Simulation summary

Calculations on rhombohedral Be7Cu4Ni (space group R-3m) with r2SCAN meta-GGA yield a net magnetic moment of 0.00 μB/atom. With r2SCAN meta-GGA, we obtain for Sc4Zr5 (space group P-6m2) a net magnetic moment of 0.00 μB/atom.